DFT results

compound & space group & functional & heat of formation [eV atom⁻¹] \\
\hline
chalcopyrite CuAlSe$_{2}$ & I$\bar{4}$2d, tetragonal & TM & -0.54 \\
HfMoTi$_{2}$N$_{4}$ & Pmm2, orthorhombic & PBEsol & -1.49 \\
HfPdAgZn & F$\bar{4}$3m, cubic & r²SCAN+rVV10 & -0.34 \\
NbNiAl$_{2}$ & Pmmn, orthorhombic & optB86b-vdW & -0.37 \\